First-principles data

orthorhombic TiV2Mn [Immm], (100)-oriented surface, 8.8 Å film | LDA | density of states within about 0.2 eV of the Fermi level 1.069 states/eV per atom | spin polarisation near the Fermi level 18.96 % | largest spin moment on one atom 3.306 μB